| crystal | space group | system | functional | result |
|---|---|---|---|---|
| tetragonal ordered Ta₀.₅Nb₀.₅Ru(110) surface | P4/mmm, No. 123 | thickness t = 4.3 Å | r²SCAN | density of states within about 0.2 eV of the Fermi level 0.908 states/eV per atom |
| orthorhombic Cu₃ZnO₄ | Pmmm, No. 47 | - | GGA-PBE | theoretical band gap 0.00 eV |